Calculated properties

initially clean Cu(111) surface with H at a coverage of 1.5 × 10¹⁴ cm⁻², recoil ejection of Cu from the surface, kick along the outward normal to the Cu atom, which has 9 Cu-Cu and 1 Cu-H bonds to the surface and lies 0.96 Å below the highest atom, 0.66 nm² cell at 0 K, one trajectory after a recoil of 4.851 eV, the departing fragment being the kicked atoms with any ligands that hung on them, less any that have broken away | r²SCAN molecular dynamics | Δz(t = 13.99 fs) of the outgoing fragment: 0.53 angstrom | Δz(t = 27.19 fs) of the outgoing fragment: 1.00 angstrom | Δz(t = 42.59 fs) of the outgoing fragment: 1.51 angstrom | Δz(t = 60.19 fs) of the outgoing fragment: 2.02 angstrom | Δz(t = 82.19 fs) of the outgoing fragment: 2.54 angstrom | Δz(t = 108.59 fs) of the outgoing fragment: 3.01 angstrom
monoclinic ZrO$_{2}$ (No. 14), tin replacing zirconium ($\mathrm{Sn_{Zr}}$), μ$_{tot}$(q = +1) = 1 μB, μ$_{tot}$(q = 0) = 0 μB | HSE (remark: the host also self-traps holes; such energies were too low in their lab check) | optical ionization energy (vertical) for hole detrapping from charge +1: 1.51 eV
SiO$_{2}$ (amorphous, densified), reaction Si-O + NH3 → Si-NH2 + H-O of one molecule with one Si-O bond, a single 1.63 Å bond, picked for its low product energy, between the attacked Si (bound to 4 O) and the leaving O (bound to 2 Si, bond angle 138°) | r²SCAN+rVV10 (remark: barely checked against measurements; the glass is a bond-switching model; probably about 0.2 eV too low, to judge by coupled cluster on molecules) | E$_{TS}$ (vs. free gas + empty glass): 1.10 eV
Ni(Me-amd) adsorbed on Si-terminated NiSi2(111) precovered with 15.6 Ni per nm², 1.15 nm² cell, Me-amd: N,N'-dimethylacetamidinate | rev-vdW-DF2 (remark: this method missed its lab check on clean surfaces) | formation energy (reference phases: Ni(s), CH$_{4}$(g), NH$_{3}$(g), H$_{2}$(g)): 3.45 eV | adsorption energy difference from the bare surface (positive if weaker): 1.09 eV
near-surface O out-diffusion in Pt(111), most weakly bound atom of a 10.6 atoms/nm² O adlayer (5 per cell), the rest remaining adsorbed, from its most stable site at a depth of 2.15–4.3 Å to its most stable subsurface site within 2.15 Å of the surface | BEEF-vdW on rescaled rev-vdW-DF2 geometries (remark: not checked against measurements; the layer reconstructs the surface, and other reconstructions may be lower; a whole plane shifted sideways, so it may depend on the slab's size; metastable, as a structure with a displaced host atom lies lower; the saddle leads to a state with a displaced host atom; not the effective barrier, as the route passes a lower minimum that would trap the atom) | saddle-point energy relative to the initial site, ZPE not included: 0.16 eV
cubic TiC (No. 225), (210) facet, 15.5 Å thick slab, relaxed (1×1) surface cell, cleaved between planes 0.97 Å apart, both surfaces terminated by Ti and C | r²SCAN (remark: may depend on the slab's thickness) | E$_{vac}$ − E$_{F}$: 4.12 eV; vs lab value: TiC (Fm-3m): work function 3.53 eV
a shorted capacitor of polar (Pca21) ZrO2 (111) between Ru(0001) electrodes, 6 cation planes thick, hcp Ru strained to fit the film, abrupt single-domain model, polarization counted from cubic fluorite, polarized from bottom to top, with one O vacancy just above cation plane 1 from the bottom (by its place in the cubic fluorite), on a site that is fourfold in the bulk, one per 46 Å², neutral cell, planes counted from the interface that the polarization points away from | r²SCAN+rVV10 (remark: not checked against measurements) | average cation charge from Bader analysis in cation layer 1: 2.50 e | average cation charge from Bader analysis in cation layer 2: 2.67 e | average cation charge from Bader analysis in cation layer 3: 2.68 e | average cation charge from Bader analysis in cation layer 4: 2.68 e | average cation charge from Bader analysis in cation layer 5: 2.68 e | average cation charge from Bader analysis in cation layer 6: 2.52 e
one Rh atom filling a single Co vacancy 0.1 Å beneath the Co/Si-terminated (100) facet of CoSi | r²SCAN+rVV10 on rescaled rev-vdW-DF2 geometries (remark: the same calculation in rev-vdW-DF2 missed its lab check on pure metals; the slab may have a lower magnetic state; the clean slab may be magnetic) | E$_{sub}$ (Rh from Rh(s), Co to FM Co(s)): -1.02 eV
gas-phase formation of WOF$_{2}$I$_{2}$ and HF from WOF$_{3}$I and HI by protonolysis | transition-state theory with Eckart tunneling on PW6B95-D3(BJ)//ωB97X-D3(BJ) (remark: the same calculation in ωB97M-V missed its lab check on rates) | log10 rate constant (cm3 molecule-1 s-1, 100 °C, high-P limit): -21.2 | log10 rate constant (cm3 molecule-1 s-1, 200 °C, high-P limit): -19.7 | log10 rate constant (cm3 molecule-1 s-1, 300 °C, high-P limit): -18.6 | log10 rate constant (cm3 molecule-1 s-1, 400 °C, high-P limit): -17.9
HBr on Al$_{3}$Ta(110) with Al termination and an Br precoverage of 7.2 per nm², lateral cell area: 1.4 nm² | RPBE//rev-vdW-DF2 (remark: the same calculation in rev-vdW-DF2 missed its lab check on clean surfaces; the surface itself rearranges; the layer has a lower arrangement that the search missed; may include a further rebuilding of the surface) | adsorption energy, with more negative values meaning stronger binding: 0.03 eV | adsorption energy difference from the bare surface (positive if weaker): 0.06 eV
added oxygen atom in amorphous Ni$_{55}$W$_{45}$, single periodic cell, energetically preferred site, surrounded by W at 2.02, 2.07, 2.09, 2.12, 2.20 Å, static energies without ZPE | PBEsol on rescaled r²SCAN geometries (remark: not checked against measurements; a learned potential made the glass) | solution energy per atom at the energetically most favourable site, relative to spin-triplet O$_{2}$(g): -2.40 eV
A-La$_{2}$O$_{3}$, silicon–silicon complex ($\mathrm{Si_{La}}$–$\mathrm{Si_{La}}$), charge 0, C1 but nearly Cs symmetry, local vibrational mode: the 2nd highest of 6, mainly a stretch of O-Si | RPBE at r²SCAN's lattice (remark: its lab check passed, but had no case like this) | harmonic wavenumber: 797 cm^-1